Computed values

Crystal  Symmetry  Method  Density of states within about 0.4 eV of the Fermi level [states/eV per atom]  Energy of mixing from CdS and HgS in the Fm-3m structure [meV/atom]
CdHgS2  P4/mmm  WC  0.245  5.267